First-principles data

formula & symmetry & functional & result \\
\hline
NbZn₄ & Imma, orthorhombic & DFT-r2SCAN & reflectance at 450 nm 44 %; reflectance at 550 nm 49 %; reflectance at 633 nm 51 %; reflectance at 650 nm 52 % \\
ScZrGaAl & P2/m, monoclinic & DFT-r2SCAN & mean Bader effective charge Q_B of Sc 1.27 e; mean Bader effective charge Q_B of Zr 0.86 e; mean Bader effective charge Q_B of Ga -1.23 e; mean Bader effective charge Q_B of Al -0.89 e \\
Cs₂TlCd₂Cl₇ & I4/mmm, tetragonal & r²SCAN+rVV10 & m_e* in the ab plane 0.36 m_0; m_e* along c 2.0 m_0 \\
TiTaMo & C2/m, monoclinic & DFT-r2SCAN & formation energy from the elements -0.13 eV per atom \\
LuFe₂B₂ & I4/mmm, tetragonal & DFT-r2SCAN & Lu 5d partial density of states at the Fermi level per eV per Lu atom 0.28; Lu 4f partial density of states at the Fermi level per eV per Lu atom 0.008; Fe 3d partial density of states at the Fermi level per eV per Fe atom 0.38; B 2p partial density of states at the Fermi level per eV per B atom 0.21 \\
Ba₄AgBi₈ & Pmm2, orthorhombic & r²SCAN+rVV10 & minimum silver–bismuth bond distance d_min 2.79 Å; smallest bismuth–bismuth separation d_min 3.12 Å; minimum barium–bismuth bond distance d_min 3.53 Å; minimum barium–silver bond distance d_min 3.76 Å \\
C₁₀H₁₄B₂Cl₄CuN₂O₄ & P1̄, triclinic & r²SCAN+rVV10 & minimum hydrogen–oxygen bond distance d_min 0.98 Å; minimum nitrogen–hydrogen bond distance d_min 1.03 Å; minimum hydrogen–carbon bond distance d_min 1.08 Å; minimum boron–oxygen bond distance d_min 1.35 Å; smallest carbon–carbon separation d_min 1.38 Å; minimum hydrogen–chlorine bond distance d_min 2.14 Å \\
TiPd₃Pt₆ & P2₁/m, monoclinic & DFT-r2SCAN & DOS(E_F) 1.03 per eV per atom \\